DFT results

formula  symmetry  theory  states at the Fermi level [per eV per atom]
SrCa₂Ag  P4/mmm, no. 123  r2SCAN  0.49
Hf2FeCoIr2In2  P-4m2  r2SCAN  0.30
Na₂Ti₂Sb₂O  I4/mmm, no. 139  r2SCAN  0.049
Sr₈AuIn₂  C2/m, no. 12  r2SCAN  0.61
NpN  Fm-3m, no. 225  r2SCAN  0.61
Ba₆PtS  R-3, no. 148  r2SCAN  0.39
VFePd₁₄  P4/mmm, no. 123  r2SCAN  0.91
Mn₃AlO₆  P-1, no. 2  r²SCAN+U  0.11
Ba₂IrGe  Cm, no. 8  r²SCAN+rVV10  0.80